First-principles data

La2CuSn6 in Amm2, +3% biaxial strain in the (001) plane by DFT-r2SCAN -> lattice constant a 4.687 Å, unit-cell parameter b 4.630 Å, c-axis lattice parameter 23.44 Å, ρ<sub>calc</sub> 6.878 g/cc, mean NN distance 2.868 Å, smallest first-neighbour distance of copper 2.518 Å